PET-MAD-S 1.6 (machine-learned potential) predicts that MgTaN2 (I41/amd) has a formation energy of -1.3 eV/atom.

DFT-HSE06 predicts that ZnCd₄SeTe₄ (Imm2, No. 44) has a formation energy of -0.6 eV/atom.

DFT (LDA) predicts that TiVGe (P4/nmm) (remark: doubtful: it includes the strain energy of another functional's geometry) has a formation energy of -0.6 eV/atom.

DFT (LDA) predicts that NbMoSi (Fmmm, No. 69) (remark: doubtful: it includes the strain energy of another functional's geometry) has a formation energy of -0.5 eV/atom.

DFT-HSE06 gives BaSr3Zn2As2Sb2 (Pm) a formation energy of -1.0 eV/atom.

mBEEF gives NiAs-type CoS (P6₃/mmc, No. 194) a formation energy of -0.3 eV/atom. When it is measured, the formation enthalpy is -82.8 kJ/mol.

r²SCAN+rVV10 predicts that TaNbRu4Pt2 (I4/mmm) has a formation energy of -0.5 eV/atom.

DFT-PBEsol predicts that Pt₅GeSi₃ (Amm2, No. 38) has a formation energy of -0.4 eV/atom.

vdW-DF2 gives BaSr3Pt4Ni4 (Pmm2) a formation energy of -0.6 eV/atom.

r²SCAN+rVV10 predicts that CdIn2SiAs2P2 (Fmm2) has a formation energy of -0.3 eV/atom.

DFT (LDA) gives RbKZnO2 (I4mm) a formation energy of -1.4 eV/atom.

PET-OMAD-S (machine-learned potential) predicts that Ti₂LiSb₃ (P4̄m2, No. 115) has a formation energy of -0.4 eV/atom.

DFT-PBEsol gives LaCu2SiAs (I4mm) a formation energy of -0.7 eV/atom.

DFT-r2SCAN predicts that TiIrRhAl6 (P4mm) has a formation energy of -0.5 eV/atom.

AM05 gives Hf₂OSe (R3m, No. 160) (remark: doubtful: it includes the strain energy of another functional's geometry) a formation energy of -1.6 eV/atom.

optB88-vdW gives CuRh₃ (I4/mmm, No. 139) a formation energy of 0.0 eV/atom.